Calculated properties

compound; method; remark; thermochemical onset at 0 K [eV]
gas-phase dissociative ionization e⁻ + HfCp2Cl2 → HfCp2Cl⁺ + Cl + 2 e⁻; r²SCAN-D4//ωB97X-D3(BJ); not checked against measurements; 10.60